At the r²SCAN level, Sr3YCoO6 (No. 167) shows a mass density of 5.59 g/cm³ and a cohesive energy Ec of 5.71 eV per atom.